DFT results

Formula; Symmetry; Method; Result
Fe5B2N2F10; P21; r2SCAN+U; cell volume per atom 11.8 Å3/atom
As1 In4 P3; P-43m, cubic; r2SCAN+rVV10; r2SCAN-BTE phonon thermal conductivity at 300 K, maximised over all directions 41.22 W m-1 K-1
Ag1 Au1 O4 Pd1; P2/m, monoclinic; r2SCAN; formation energy from the elements -0.30 eV/atom
dichromium carbide; Pnnm, orthorhombic; r2SCAN; "mass density 6.06 g cm⁻³; decomposition energy (negative if stable) 13 meV per atom; atomisation energy per atom 4.85 eV/atom; total DOS at the Fermi energy 0.30 per eV per atom"
F5 In1 O1 Zn2; P21, monoclinic; r2SCAN+rVV10; cell volume per atom 12.3 Å3/atom
Bi1 Mg1 Se4 Y4(100) slab; I4/m, tetragonal; r2SCAN+rVV10; electron work function 2.95 eV
As2 Au1 Cu1 Te2; Cc, monoclinic; r2SCAN+rVV10; "mass density 7.69 g cm⁻³; decomposition energy (negative if stable) 34 meV per atom; atomisation energy per atom 3.18 eV/atom"
Ir3 Mg1 Sb3 V2; Imm2, orthorhombic; r2SCAN; net magnetic moment μ 0.00 μB per atom
LuAgV2Te4; P21/m; r2SCAN; cell volume per atom 26.2 Å3/atom
F8 N3 O5 Ti8; P4/mmm, tetragonal; PBEsol; net magnetic moment μ 0.00 μB per atom
Ge1 Pb3 Tm5; C2/m, monoclinic; r2SCAN; "logarithmic moment ω_log of the Eliashberg spectral function at the r2SCAN level 9.4 meV; electron–phonon coupling constant times mean square phonon energy 39 meV²"
Ru3 W1(20-21) slab; P63/mmc, hexagonal; r2SCAN; surface energy 3.00 J m⁻²